Relaxed structures from a DFT study of atomic I adsorbed on Si-terminated Mo3Si(110) precovered with 8.9 Cl per nm²

They can include metastable forms and reference structures, such as a clean host or a free molecule. Learned potentials proposed many of the starting structures, and made any amorphous part.

A slab (Cl12IMo48Si24), relaxed in rev-vdW-DF2 with the first 32 atoms held:
85
Lattice="11.9807 0 0 -3.9936 11.2955 0 0 0 22.5" pbc="T T F"
Si 5.99 0 6
Si 9.984 1.412 6
Si 1.997 2.824 6
Si 5.99 4.236 6
Si -1.997 5.648 6
Si 1.997 7.06 6
Si 5.99 8.472 6
Si -1.997 9.884 6
Mo 0.499 0.706 6.865
Mo 3.494 0.706 6.865
Mo -0.499 3.53 6.865
Mo 8.486 3.53 6.865
Mo 4.493 6.354 6.865
Mo 7.488 6.354 6.865
Mo 0.499 9.178 6.865
Mo 3.494 9.178 6.865
Mo 7.987 0.706 7.729
Mo 5.99 2.118 7.729
Mo 3.994 3.53 7.729
Mo 1.997 4.942 7.729
Mo 0 6.354 7.729
Mo -1.997 7.766 7.729
Mo 7.987 9.178 7.729
Mo 5.99 10.589 7.729
Mo 1.498 2.118 8.594
Mo 10.483 2.118 8.594
Mo 6.489 4.942 8.594
Mo 9.485 4.942 8.594
Mo 2.496 7.766 8.594
Mo 5.491 7.766 8.594
Mo -1.498 10.589 8.594
Mo 1.498 10.589 8.594
Si 4.009 1.431 9.42
Si 8.026 2.8 9.412
Si 0.011 4.254 9.416
Si 3.962 5.646 9.421
Si 7.989 7.082 9.411
Si 0.004 8.455 9.427
Si 4.014 9.913 9.421
Si 11.97 0.001 9.468
Mo 6.577 0.796 10.338
Mo 5.461 3.489 10.305
Mo 2.541 3.574 10.332
Mo -1.471 6.428 10.328
Mo 1.435 6.275 10.421
Mo -2.531 9.145 10.392
Mo 6.534 9.256 10.378
Mo 9.484 0.605 10.466
Mo 2.022 0.714 11.14
Mo 0.046 2.128 11.121
Mo 10.011 3.57 11.093
Mo 7.979 4.953 11.09
Mo 5.984 6.34 11.084
Mo 3.99 7.769 11.09
Mo 2.015 9.193 11.082
Mo 0.037 10.619 11.054
Mo 4.449 2.073 12.015
Mo 7.606 2.405 12.015
Mo 3.629 5.023 12.022
Mo 8.341 7.659 12.022
Mo -0.443 7.933 12.012
Mo 0.297 4.69 12.137
Mo 4.321 10.335 12.181
Mo 7.676 10.591 12.183
Si 1.982 11.274 12.645
Si 2.068 7.101 12.74
Si 9.991 1.564 12.754
Si 2.061 2.775 12.817
Si 5.973 4.262 12.84
Si 9.896 5.679 12.762
Si 5.821 8.306 12.796
Si -1.648 10.079 12.909
Cl 8.434 9.085 14.03
Cl 11.235 0.712 14.329
Cl 5.284 1.182 14.304
Cl 8.579 2.428 14.329
Cl 3.168 5.931 14.319
Cl 0.72 7.953 14.288
Cl 0.166 4.706 14.461
Cl 9.251 5.847 14.756
Cl 5.947 7.638 14.784
Cl 2.234 2.468 14.883
Cl 6.066 4.388 14.938
I 3.968 10.318 14.889
Cl -1.11 10.521 14.905

A slab (Cl12IMo48Si24), relaxed in rev-vdW-DF2 with the first 32 atoms held:
85
Lattice="11.9807 0 0 -3.9936 11.2955 0 0 0 22.5" pbc="T T F"
Si 5.99 0 6
Si 9.984 1.412 6
Si 1.997 2.824 6
Si 5.99 4.236 6
Si -1.997 5.648 6
Si 1.997 7.06 6
Si 5.99 8.472 6
Si -1.997 9.884 6
Mo 0.499 0.706 6.865
Mo 3.494 0.706 6.865
Mo -0.499 3.53 6.865
Mo 8.486 3.53 6.865
Mo 4.493 6.354 6.865
Mo 7.488 6.354 6.865
Mo 0.499 9.178 6.865
Mo 3.494 9.178 6.865
Mo 7.987 0.706 7.729
Mo 5.99 2.118 7.729
Mo 3.994 3.53 7.729
Mo 1.997 4.942 7.729
Mo 0 6.354 7.729
Mo -1.997 7.766 7.729
Mo 7.987 9.178 7.729
Mo 5.99 10.589 7.729
Mo 1.498 2.118 8.594
Mo 10.483 2.118 8.594
Mo 6.489 4.942 8.594
Mo 9.485 4.942 8.594
Mo 2.496 7.766 8.594
Mo 5.491 7.766 8.594
Mo -1.498 10.589 8.594
Mo 1.498 10.589 8.594
Si 4.023 1.419 9.412
Si 7.998 2.798 9.405
Si -0.033 4.265 9.4
Si 3.975 5.63 9.417
Si -0.023 8.444 9.421
Si 3.998 9.902 9.42
Si 7.975 11.274 9.45
Si 8 7.074 9.456
Mo 5.449 3.476 10.321
Mo 2.54 3.575 10.303
Mo 1.415 6.276 10.328
Mo 9.451 0.584 10.398
Mo 6.583 0.787 10.366
Mo -2.546 9.127 10.425
Mo 6.536 9.224 10.427
Mo -1.49 6.459 10.465
Mo 2.014 0.739 11.1
Mo 0.035 2.122 11.072
Mo 9.965 3.511 11.063
Mo 7.942 4.93 11.102
Mo 5.968 6.323 11.102
Mo 3.97 7.748 11.052
Mo 1.989 9.172 11.111
Mo 0.015 10.595 11.06
Mo 4.39 2.037 12.011
Mo 0.404 4.652 12.001
Mo 3.541 5.001 12.018
Mo 7.686 2.415 12.129
Mo 8.288 7.721 12.159
Mo -0.339 8.03 12.175
Mo 4.32 10.332 12.172
Mo 7.672 10.651 12.156
Si 10.007 1.502 12.648
Si 2.025 7.066 12.625
Si 10.027 5.455 12.739
Si 1.97 11.281 12.653
Si 2.064 2.836 12.846
Si 5.904 4.254 12.814
Si 5.685 8.219 12.847
Si -1.724 10.163 12.846
Cl 7.956 9.199 14.091
Cl 5.096 1.08 14.302
Cl -0.517 4.629 14.327
Cl 8.71 6.186 14.275
Cl 11.06 0.935 14.387
Cl 2.685 6.125 14.408
Cl 8.138 2.517 14.469
Cl -0.278 7.84 14.508
Cl 5.601 7.517 14.823
Cl 2.011 2.681 14.946
Cl 5.673 4.368 14.901
I 3.942 10.379 14.871
Cl -1.555 10.71 14.859

A slab (Cl12IMo48Si24), relaxed in rev-vdW-DF2 with the first 32 atoms held:
85
Lattice="11.9807 0 0 -3.9936 11.2955 0 0 0 22.5" pbc="T T F"
Si 5.99 0 6
Si 9.984 1.412 6
Si 1.997 2.824 6
Si 5.99 4.236 6
Si -1.997 5.648 6
Si 1.997 7.06 6
Si 5.99 8.472 6
Si -1.997 9.884 6
Mo 0.499 0.706 6.865
Mo 3.494 0.706 6.865
Mo -0.499 3.53 6.865
Mo 8.486 3.53 6.865
Mo 4.493 6.354 6.865
Mo 7.488 6.354 6.865
Mo 0.499 9.178 6.865
Mo 3.494 9.178 6.865
Mo 7.987 0.706 7.729
Mo 5.99 2.118 7.729
Mo 3.994 3.53 7.729
Mo 1.997 4.942 7.729
Mo 0 6.354 7.729
Mo -1.997 7.766 7.729
Mo 7.987 9.178 7.729
Mo 5.99 10.589 7.729
Mo 1.498 2.118 8.594
Mo 10.483 2.118 8.594
Mo 6.489 4.942 8.594
Mo 9.485 4.942 8.594
Mo 2.496 7.766 8.594
Mo 5.491 7.766 8.594
Mo -1.498 10.589 8.594
Mo 1.498 10.589 8.594
Si 4.024 1.429 9.412
Si 7.984 2.813 9.404
Si -0.03 4.257 9.401
Si 3.989 5.621 9.424
Si 8.006 7.074 9.446
Si -0.03 8.446 9.416
Si 3.993 9.904 9.411
Si 7.985 11.274 9.456
Mo 2.547 3.566 10.318
Mo 1.418 6.265 10.312
Mo 9.459 0.6 10.35
Mo 6.558 0.811 10.361
Mo 5.445 3.459 10.383
Mo -2.533 9.136 10.435
Mo 6.551 9.23 10.399
Mo -1.49 6.454 10.459
Mo 3.978 7.747 11.046
Mo 2.026 0.749 11.124
Mo 0.03 2.114 11.079
Mo 9.967 3.504 11.068
Mo 7.952 4.929 11.096
Mo 5.983 6.359 11.107
Mo 1.982 9.147 11.062
Mo 0.025 10.609 11.082
Mo 0.397 4.684 11.989
Mo 3.541 5.008 12.015
Mo 4.371 10.359 12.034
Mo 7.696 2.394 12.139
Mo 8.287 7.702 12.149
Mo 4.38 1.94 12.161
Mo -0.327 8.024 12.162
Mo 7.651 10.646 12.167
Si 10.018 1.464 12.637
Si 2.028 7.059 12.62
Si 1.971 11.238 12.634
Si 10.001 5.468 12.739
Si 5.971 4.35 12.791
Si 5.717 8.335 12.833
Si 1.998 2.837 12.855
Si -1.711 10.177 12.876
Cl 8.17 9.205 14.085
Cl -0.564 4.654 14.303
Cl 8.709 6.215 14.294
Cl 2.731 6.143 14.414
Cl 10.861 0.801 14.462
Cl 4.736 1.817 14.468
Cl 7.996 2.46 14.485
Cl -0.261 7.842 14.497
I 3.146 10.365 14.688
Cl 5.82 4.747 14.832
Cl 1.727 2.676 14.933
Cl 5.534 7.981 14.91
Cl -1.373 10.764 14.854

A slab (Cl12IMo48Si24), relaxed in rev-vdW-DF2 with the first 32 atoms held:
85
Lattice="11.9807 0 0 -3.9936 11.2955 0 0 0 22.5" pbc="T T F"
Si 5.99 0 6
Si 9.984 1.412 6
Si 1.997 2.824 6
Si 5.99 4.236 6
Si -1.997 5.648 6
Si 1.997 7.06 6
Si 5.99 8.472 6
Si -1.997 9.884 6
Mo 0.499 0.706 6.865
Mo 3.494 0.706 6.865
Mo -0.499 3.53 6.865
Mo 8.486 3.53 6.865
Mo 4.493 6.354 6.865
Mo 7.488 6.354 6.865
Mo 0.499 9.178 6.865
Mo 3.494 9.178 6.865
Mo 7.987 0.706 7.729
Mo 5.99 2.118 7.729
Mo 3.994 3.53 7.729
Mo 1.997 4.942 7.729
Mo 0 6.354 7.729
Mo -1.997 7.766 7.729
Mo 7.987 9.178 7.729
Mo 5.99 10.589 7.729
Mo 1.498 2.118 8.594
Mo 10.483 2.118 8.594
Mo 6.489 4.942 8.594
Mo 9.485 4.942 8.594
Mo 2.496 7.766 8.594
Mo 5.491 7.766 8.594
Mo -1.498 10.589 8.594
Mo 1.498 10.589 8.594
Si 4.016 1.43 9.442
Si 7.957 2.809 9.42
Si -0.004 4.242 9.435
Si 4.003 5.636 9.414
Si 8.013 7.063 9.391
Si -0.019 8.448 9.42
Si 3.962 9.903 9.445
Si 7.983 11.255 9.416
Mo 9.414 0.65 10.315
Mo 1.459 6.29 10.321
Mo 6.516 9.233 10.323
Mo 5.459 3.47 10.439
Mo 2.567 3.59 10.361
Mo -1.432 6.417 10.411
Mo -2.543 9.075 10.361
Mo 6.484 0.799 10.469
Mo -0.061 2.065 11.045
Mo 1.988 0.707 11.059
Mo 9.963 3.472 11.114
Mo 8.029 4.967 11.082
Mo 6.011 6.41 11.077
Mo 3.986 7.75 11.11
Mo 1.971 9.111 11.109
Mo -0.015 10.571 11.082
Mo 0.418 4.823 12.009
Mo 3.681 5.058 12.046
Mo 4.458 10.448 12.017
Mo 7.523 10.682 12.018
Mo 7.623 2.36 12.143
Mo 8.321 7.566 12.108
Mo 4.25 2.052 12.181
Mo -0.305 7.991 12.196
Si 1.764 2.712 12.648
Si -1.943 9.933 12.636
Si 10.01 1.335 12.828
Si 6.232 4.551 12.802
Si 9.977 5.476 12.786
Si 2.045 6.997 12.795
Si 5.934 8.502 12.844
Si 1.956 11.123 12.753
Cl 3.828 3.609 14.085
Cl 4.531 0.552 14.289
Cl 0.797 3.679 14.333
Cl 3.312 10.377 14.3
Cl 7.32 2.277 14.433
Cl 8.504 7.65 14.392
Cl -2.923 10.72 14.352
Cl -0.348 8.176 14.534
Cl 9.927 4.983 14.806
Cl 6.335 5.187 14.779
Cl 2.573 6.835 14.821
Cl 5.593 8.404 14.909
I 10.347 1.246 15.342

A slab (Cl12Mo48Si24), relaxed in rev-vdW-DF2 with the first 32 atoms held:
84
Lattice="11.9807 0 0 -3.9936 11.2955 0 0 0 22.5" pbc="T T F"
Si 5.99 0 6
Si 9.984 1.412 6
Si 1.997 2.824 6
Si 5.99 4.236 6
Si -1.997 5.648 6
Si 1.997 7.06 6
Si 5.99 8.472 6
Si -1.997 9.884 6
Mo 0.499 0.706 6.865
Mo 3.494 0.706 6.865
Mo -0.499 3.53 6.865
Mo 8.486 3.53 6.865
Mo 4.493 6.354 6.865
Mo 7.488 6.354 6.865
Mo 0.499 9.178 6.865
Mo 3.494 9.178 6.865
Mo 7.987 0.706 7.729
Mo 5.99 2.118 7.729
Mo 3.994 3.53 7.729
Mo 1.997 4.942 7.729
Mo 0 6.354 7.729
Mo -1.997 7.766 7.729
Mo 7.987 9.178 7.729
Mo 5.99 10.589 7.729
Mo 1.498 2.118 8.594
Mo 10.483 2.118 8.594
Mo 6.489 4.942 8.594
Mo 9.485 4.942 8.594
Mo 2.496 7.766 8.594
Mo 5.491 7.766 8.594
Mo -1.498 10.589 8.594
Mo 1.498 10.589 8.594
Si 11.97 0.008 9.421
Si 4.019 1.411 9.438
Si 7.995 2.808 9.413
Si -0.036 4.255 9.416
Si 3.98 5.631 9.427
Si -0.015 8.439 9.419
Si 3.997 9.905 9.416
Si 7.999 7.059 9.473
Mo 5.452 3.478 10.324
Mo 2.538 3.57 10.31
Mo 1.424 6.274 10.326
Mo 6.554 9.258 10.333
Mo 9.41 0.621 10.399
Mo 6.572 0.789 10.371
Mo -2.541 9.104 10.354
Mo -1.482 6.451 10.462
Mo 1.99 0.71 11.105
Mo 0.024 2.109 11.099
Mo 9.961 3.492 11.102
Mo 7.951 4.919 11.124
Mo 5.987 6.324 11.115
Mo 3.97 7.761 11.064
Mo 1.982 9.178 11.114
Mo -0.033 10.575 11.075
Mo 4.4 2.065 12.035
Mo 0.433 4.671 12.009
Mo 3.557 4.998 12.02
Mo 7.623 10.677 12.073
Mo 7.656 2.384 12.17
Mo 8.386 7.761 12.175
Mo -0.316 8.031 12.175
Mo 4.276 10.355 12.178
Si 2.027 7.063 12.643
Si 5.86 8.399 12.587
Si 1.915 11.273 12.647
Si 10.075 1.46 12.725
Si 10.051 5.451 12.744
Si 5.917 4.283 12.842
Si -1.914 10.002 12.813
Si 2.067 2.83 12.86
Cl 7.226 9.051 14.184
Cl -0.435 4.7 14.34
Cl 8.882 6.372 14.309
Cl 4.978 0.819 14.373
Cl 2.896 6.291 14.422
Cl 7.825 2.365 14.492
Cl -0.097 7.953 14.518
Cl 4.192 10.277 14.538
Cl 10.808 1.183 14.662
Cl 2.025 2.62 14.949
Cl 5.883 4.846 14.877
Cl -2.019 10.495 14.854
